At the PET-OMAD-S (machine-learned potential) level, orthorhombic Sc$_{5}$InN$_{6}$ (Cmmm) shows a V/N of 11.4 Å3/atom.
According to MACE-MPA-0 (machine-learned potential), trigonal ordered AlAs$_{0.5}$Sb$_{0.5}$ (P3m1) has an E$_{f}$ of -0.29 eV per atom.
At the RPBE level, NbV2MoSe6 (R3) (remark: doubtful) shows an electronic density of states near the Fermi level (within about 0.2 eV) of 0.659 states/eV per atom, a spin polarization near the Fermi level of 17.34 % and a largest local spin magnetic moment μ$_{spin}$ of 1.394 Bohr magnetons.
At the MACE-MPA-0 (machine-learned potential) level, HfTaNbC3 (P3m1) (-3% uniaxial strain along [0001], other dimensions held) shows a ΔE vs. the undeformed cell of 20.23 meV atom⁻¹ and a uniaxial tensile stress (negative in compression) of -18.96 GPa.
According to Stillinger-Weber (force field), tetragonal ordered Cd$_{0.8}$Hg$_{0.2}$Te (I-4) (+1% biaxial strain in the (001) plane) has a V/N of 34.2 Å3/atom.
At the PBE level, monoclinic BaSrIn$_{2}$As$_{2}$ (Pm) (remark: doubtful: it includes the strain energy of another functional's geometry) shows an E$_{f}$ of -0.69 eV per atom.
At the r²SCAN level, rhombohedral Rb$_{2}$O$_{6}$IBr (R3m) (+0.5% biaxial strain in the (10-10) plane) shows a calculated minimum direct band gap of 3.828 eV.
At the r²SCAN level, orthorhombic BiGaS$_{2}$Te (Imm2) shows an E$_{f}$ of -0.36 eV per atom.